Computed values

DFT-r2SCAN run on interstitial O near the interface of amorphous Hf0.5Zr0.5O2 on amorphous SiO2, 1.2 Å into the amorphous Hf0.5Zr0.5O2 from interface 1, bonded to 3 Zr at charge +1, bonded to 3 Zr at charge -2, Fermi level at the VBM of amorphous Hf0.5Zr0.5O2, against O2 molecules (remark: one site in one model; includes a wider rearrangement of the stack; the defect moves or rebonds away from this site; not converged with the cell's size; not checked against measurements) finished: formation energy (charge 0) = 0.95 eV
RPBE//rev-vdW-DF2 run on CCHCHCCCHCHC adsorbed on Ir(100) (remark: the same calculation in rev-vdW-DF2 missed its lab check) finished: formation energy (against CH4(g) and H2(g)) = 9.95 eV
RPBE//rev-vdW-DF2 run on RuCl(CO)2/RuAl(110) with mixed Al/Ru termination (remark: the same calculation in rev-vdW-DF2 missed its lab check) finished: formation energy (against Ru(s), CH4(g), H2O(g), HCl(g) and H2(g)) = 2.52 eV
r²SCAN+rVV10//rev-vdW-DF2 run on Ti(CH3)Cl2/Ti5Si3(0001) with mixed Si/Ti termination (remark: the same calculation in rev-vdW-DF2 missed its lab check; run without spin, with rev-vdW-DF2's change with spin added; the program warned about an electronic state) finished: formation energy (against Ti(s), CH4(g), HCl(g) and H2(g)) = -5.18 eV
RPBE//rev-vdW-DF2 run on atomic hydrogen on the Ni-terminated (100) surface of δ-Ni2Si (lattice axes b < a < c), precovered with 5.7 CO per nm², periodic surface cell of 1.05 square nanometres (remark: the same calculation in rev-vdW-DF2 missed its lab check on clean surfaces) finished: formation energy (against H2(g)) = -0.03 eV, change in adsorption energy from the clean surface (positive if weaker) = 0.16 eV
HISS run on Si vacancy near the HfSiO4/Si(001) interface, interface 1, upper Si (001) face/HfSiO4, 8.6 Å on the Si side, 4 Si coordination at the site, EF = EV of Si, vs. Si (remark: one site in one model; a nearby site is lower; a lower state of another sort isn't counted; not checked against measurements) finished: formation energy (charge +2) = 4.32 eV
rev-vdW-DF2 run on NH2NH on Cp-precovered Rh(211) (1.7 Cp/nm²), periodic surface cell of 1.78 square nanometres (remark: this method missed its lab check on clean surfaces; the search may have missed a lower arrangement of the layer) finished: formation energy (against NH3(g) and H2(g)) = 0.55 eV
r²SCAN+rVV10//rev-vdW-DF2 run on Al(C2H5)Cp adsorbed on Al-terminated Ni2Al3(10-11) (remark: the same calculation in rev-vdW-DF2 missed its lab check; an adsorbate's ring lies on the surface, and has nearly left its metal) finished: formation energy (against Al(s), CH4(g) and H2(g)) = 6.44 eV
HSE06 (relaxed in HSE06) run on V_O in a-In-W-O (In:W = 5:1), mean over sites, EF = E_CBM, vs. ½O2 (remark: a learned potential made the glass; not checked against measurements; single trapped electrons weren't searched, and may be lower in hybrids) finished: formation energy (charge +2) = 3.40 eV
DD-PBE0 run on oxygen vacancy (V_O) in amorphous indium hafnium zinc oxide with In:Hf:Zn = 3:1:2, mean over sites, EF = E_CBM, vs. ½O2 (remark: a learned potential made the glass; not checked against measurements) finished: formation energy (charge +2) = 3.77 eV
optB88-vdW//rev-vdW-DF2 run on SiH3SiH2SiH2 adsorbed on Si-terminated MnP-type RhSi(011) (axes b < a < c) precovered with 4.4 PF3 per nm², 1.58 nm² cell (remark: the same calculation in rev-vdW-DF2 missed its lab check on clean surfaces) finished: formation energy (against SiH4(g) and H2(g)) = -0.37 eV, change in adsorption energy from the clean surface (positive if weaker) = 1.16 eV
DFT-HSE06 run on Zn on Al's site near the interface of amorphous Al2O3 on amorphous InGa3Zn2O8, 0.7 Å into the amorphous Al2O3 from interface 1, at a site bonded to 6 O, Fermi level at the VBM of amorphous InGa3Zn2O8, against hcp Zn and fcc Al (remark: one site in one model; not converged with the cell's size; a hybrid's energy for a metal is a doubtful reference; not checked against measurements) finished: formation energy (charge +1) = 5.96 eV
DFT-HSE06 run on near-interface As_Ga in the pseudomorphic In0.5Ga0.5As/InP(001) heterostructure, 5.2 Å into the In0.5Ga0.5As from interface 1, at a site bonded to 4 As, Fermi level at the VBM of In0.5Ga0.5As, against grey As and α-Ga (remark: one site in one model; a hybrid's energy for a metal is a doubtful reference; not checked against measurements) finished: formation energy (charge +2) = 1.60 eV, formation energy (charge +1) = 1.80 eV, formation energy (charge 0) = 2.27 eV
HISS run on O at an interstitial site in amorphous Ga-Zn oxide (Ga:Zn = 1:2 at. ratio), site hosting a peroxide anion at net defect charge 0, cation–O distances 1.89 Å (Ga) and 1.98 Å (Zn) for one atom, 1.96 and 1.98 Å (both Zn) for the other, electron chemical potential at the CBM, ½O2 reference state (remark: a learned potential made the glass; not checked against measurements, and a related check on crystals missed; one site in one model; includes a lasting rearrangement of the glass) finished: formation energy (charge -2) = -3.22 eV
optB88-vdW//rev-vdW-DF2 run on SiH2CH3 adsorbed on the Br-precovered (6.5 nm⁻²), Si-terminated (112) surface of tetragonal MoSi2, periodic surface cell of 1.24 square nanometres (remark: the same calculation in rev-vdW-DF2 missed its lab check on clean surfaces; the surface itself rearranges; the layer rearranges into a higher form than its reference, and a lower one may exist; the layer has a lower arrangement that the search missed) finished: formation energy (against CH4(g), SiH4(g) and H2(g)) = 0.04 eV, change in adsorption energy from the clean surface (positive if weaker) = 0.70 eV
DFT-r2SCAN run on oxygen at an interstitial site near the junction of orthorhombic-phase Hf0.5Zr0.5O2(100) and amorphous Al2O3, 0.6 Å into the orthorhombic Hf0.5Zr0.5O2 from interface 1, bonded to 1 Hf + 1 O + 1 Zr at charge 0, bonded to 2 Al + 1 Hf + 1 Zr at charge -2, Fermi level at the VBM of orthorhombic Hf0.5Zr0.5O2, against O2 molecules (remark: one site in one model; the defect moves or rebonds away from this site; its depth differs with its charge; not checked against measurements) finished: formation energy (charge -2) = 4.29 eV